Computed values

TiRhPdAl (I-4m2, #119) was studied in r²SCAN, where its ⟨q_Bader⟩(Ti) equals 1.48 e, its ⟨q_Bader⟩(Rh) equals -1.68 e, its ⟨q_Bader⟩(Pd) equals -1.37 e and its ⟨q_Bader⟩(Al) equals 1.56 e.
KHo(SO4)2·H2O (P21/c, #14) was studied in r²SCAN (remark: 4f levels left out), where its computed minimum vertical gap between the valence and conduction bands equals 6.48 eV.
MgRh4ZnAl2 (P4/mmm, #123) was studied in r²SCAN, where its Mg-site Vzz equals -0.06 ×10²¹ V/m², its quadrupole asymmetry parameter for magnesium equals 0.00, its Mg NQCC (absolute value) equals 0.286 MHz, its highest NQR transition frequency for Mg equals 0.086 MHz, its Rh-site Vzz equals -0.68 ×10²¹ V/m² and its quadrupole asymmetry parameter for rhodium equals 0.53.
Y3Ir2Si4 (C2/m) was studied in r²SCAN, where its ωp equals 2.68 eV, its Fermi-surface rms average of vF equals 3.57 ×10⁵ m/s, its ρλ equals 26.3 ×10⁻¹⁶ Ω m², its minimum plasma frequency equals 2.16 eV, its largest principal plasma frequency equals 2.92 eV and its resistivity–mean free path product along the best axis equals 22.7 ×10⁻¹⁶ Ω m².
Within r²SCAN+U shifted to the HSE06 gap, GdTi2O5 (Pbam, #55) is found to have a na(589 nm) of 2.71, a refractive index nb at 589 nm of 2.41 and a refractive index along the c axis at 589 nm of 2.55.
Hf2MnSi2 (C2/m, #12) was studied in r²SCAN, where its C11 equals 242 GPa, its C12 equals 86.3 GPa, its C13 equals 82.2 GPa, its C22 equals 197 GPa, its C23 equals 103 GPa and its C33 equals 297 GPa.
La4Au5Ge2 (P2/m, #10) was studied in r²SCAN, where its reflectance (λ = 450 nm) equals 44 %, its reflectance (λ = 550 nm) equals 51 %, its reflectance (λ = 633 nm) equals 54 % and its reflectance (λ = 650 nm) equals 55 %.
Within r²SCAN, MgZn13 (Fm-3c, #226) is found to have a DOS(EF) of 0.12 per eV per atom.